Computed values

hybrid DFT (HSE06) predicts that Zr6CoAs2 (P31m, no. 157) has a density of states within about 0.4 eV of the Fermi energy of 0.611 states/eV per atom. hybrid DFT (HSE06) gives a neutral Nb-site vacancy (site 7 of 7) in Nb13Rh3 (Amm2, no. 38) (32-atom cell) a density of states within about 0.4 eV of the Fermi energy of 0.693 states/eV per atom. DFT (PBEsol) gives Ge substituting for Si in CeSi2 (I41/amd) (1 in 20) a density of states within about 0.4 eV of the Fermi energy of 2.035 states/eV per atom. hybrid DFT (HSE06) gives a substitutional In impurity at the Ag site in AgGa2Se4 (P-42m, no. 111) (1 in 4) a density of states within about 0.4 eV of the Fermi energy of 0.336 states/eV per atom. DFT (PBEsol) predicts that a substitutional Nb impurity at the Ti site in C15 TiCr2 (1 in 8) has a density of states within about 0.4 eV of the Fermi energy of 0.653 states/eV per atom. DFT (r2SCAN) predicts that a substitutional Hf impurity at the Ti site in Zr3TiN (R-3m, no. 166) (1 in 7) has a density of states within about 0.4 eV of the Fermi energy of 0.875 states/eV per atom. DFT (PBEsol) gives N substituting for O in BaCuO2 (P4/mmm) (1 in 16) (remark: doubtful) a density of states within about 0.4 eV of the Fermi energy of 0.405 states/eV per atom. r2SCAN+rVV10 gives ZrMo2Se6 (P-31c, no. 163) a density of states within about 0.4 eV of the Fermi energy of 0.500 states/eV per atom. rVV10 gives Cr substituting for W in W2N3 (P63/mmc) (1 in 16) a density of states within about 0.4 eV of the Fermi energy of 0.433 states/eV per atom. WC predicts that Po3Se (Im-3m, no. 229) has a density of states within about 0.4 eV of the Fermi energy of 0.630 states/eV per atom, a Γ-point frequency of the computational cell's topmost phonon branch of 119.7 1/cm, a VRH Poisson's ratio of 0.416, a polycrystalline P-wave velocity of 2.813 km/s, a transverse acoustic velocity vT in polycrystalline form of 1.068 km/s and a Debye temperature (elastic) of 112.3 K. vdW-DF2 gives a substitutional In impurity at the Pt site in Pt2Al3 (P-3m1, no. 164) (3.57% In) a density of states within about 0.4 eV of the Fermi energy of 0.168 states/eV per atom. DFT (PBEsol) gives a neutral In-site vacancy in Ag4CuIn (P3m1, no. 156) (24-atom cell) a density of states within about 0.4 eV of the Fermi energy of 0.309 states/eV per atom. DFT (PBEsol) predicts that Pd2F5 (P-1, no. 2) has a density of states within about 0.4 eV of the Fermi energy of 0.498 states/eV per atom. DFT (PBEsol) gives Ta2NbAg6 (R-3m, no. 166) a density of states within about 0.4 eV of the Fermi energy of 0.368 states/eV per atom, a polycrystalline shear modulus in the Voigt-Reuss-Hill approximation of 69.99 GPa, a polycrystalline Young's modulus (Hill) of 184.2 GPa, a Γ-point frequency of the computational cell's topmost phonon branch of 209.9 1/cm, a formation energy referenced to the P6/mmm phases of NbAg2 and TaAg2 of -0.539 meV atom⁻¹ and a VRH Poisson's ratio of 0.316. DFT (PBEsol) predicts that Ni substituting for Cu (3-fold site) in TiCu3O4 (Cm) (1 in 9) has a density of states within about 0.4 eV of the Fermi energy of 0.424 states/eV per atom, a spin polarisation of the electronic states near the Fermi level of -5.03 %, a net spin magnetisation per cell of 1.781 μ_B and a largest atomic spin magnetic moment of 1.354 μ_B. hybrid DFT (HSE06) gives a substitutional Ga impurity at the Al site (site 3 of 4) in CaY3Al8 (R3m, no. 160) (1 in 32) a density of states within about 0.4 eV of the Fermi energy of 0.440 states/eV per atom. r2SCAN+D3(BJ) predicts that a substitutional I impurity at the S site (next to 1 Mo and 2 W) in SnW2MoS8 (Pmm2, no. 25) (1 in 16) has a density of states within about 0.4 eV of the Fermi energy of 0.239 states/eV per atom. hybrid DFT (HSE06) gives a substitutional Zr impurity at the Ta site (11-fold site) in Ta5Cu4Ge4 (P-1, no. 2) (1 in 10) a density of states within about 0.4 eV of the Fermi energy of 0.236 states/eV per atom. r2SCAN-L predicts that LiIrBi2O6 (R3, no. 146) has a density of states within about 0.4 eV of the Fermi energy of 0.469 states/eV per atom. r2SCAN+SOC predicts that a substitutional Nb impurity at the Zr site in Zr2N2Te (P-3m1, no. 164) (1 in 12) has a density of states within about 0.4 eV of the Fermi energy of 0.146 states/eV per atom. DFT (LDA) predicts that a substitutional Cd impurity at the Tl site in Li2Tl (Cmcm, no. 63) (1 in 12) has a density of states within about 0.4 eV of the Fermi energy of 0.300 states/eV per atom. DFT (LDA) predicts that a substitutional Ga impurity at the Ge site in V4GeSiN2 (P-6m2, no. 187) (1 in 4) has a density of states within about 0.4 eV of the Fermi energy of 0.767 states/eV per atom. hybrid DFT (HSE06) predicts that LuCu2Si2 (I4/mmm, no. 139) has a density of states within about 0.4 eV of the Fermi energy of 0.173 states/eV per atom. DFT (r2SCAN) predicts that a neutral Ir vacancy in BaIr2BP (I4mm) (25-atom cell) has a density of states within about 0.4 eV of the Fermi energy of 0.348 states/eV per atom. hybrid DFT (HSE06) gives a neutral Pt-site vacancy (site 1 of 3) in Pt5Pd3 (R-3m, no. 166) (32-atom cell) a density of states within about 0.4 eV of the Fermi energy of 1.181 states/eV per atom. BEEF-vdW gives Hf8C3As2N3 (P-3m1, no. 164) a density of states within about 0.4 eV of the Fermi energy of 0.256 states/eV per atom. DFT (r2SCAN) predicts that a neutral interstitial N atom in Ba2Zn4InGe3 (P-4m2, no. 115) (30-atom cell) has a density of states within about 0.4 eV of the Fermi energy of 0.292 states/eV per atom. DFT (PBEsol) gives a substitutional Pd impurity at the Si site in Hf3Si2 (P4/mbm, no. 127) (12.5% Pd) a density of states within about 0.4 eV of the Fermi energy of 0.738 states/eV per atom. hybrid DFT (HSE06) predicts that V2MoGe2 (P4/mbm) has a density of states within about 0.4 eV of the Fermi energy of 0.555 states/eV per atom, a polycrystalline shear modulus in the Voigt-Reuss-Hill approximation of 105.8 GPa, a polycrystalline Young's modulus (Hill) of 270.9 GPa, a C11 of 344.6 GPa, a C12 of 193.8 GPa and a C13 of 124.2 GPa. mTASK gives a substitutional Rh impurity at the Co site in Ir7Co (Fm-3m, no. 225) (1 in 4) a density of states within about 0.4 eV of the Fermi energy of 0.836 states/eV per atom, a spin polarisation of the electronic states near the Fermi level of -0.63 % and a largest atomic spin magnetic moment of 2.376 μ_B. HISS gives a substitutional N impurity at the C site (site 3 of 4) in disilicon carbide (Si2C) (Cm, no. 8) (25% N) a density of states within about 0.4 eV of the Fermi energy of 0.087 states/eV per atom. DFT (PBEsol) predicts that TiMoS2Te2 (P-6m2) has a density of states within about 0.4 eV of the Fermi energy of 0.591 states/eV per atom and a largest atomic spin magnetic moment of 0.000 μ_B.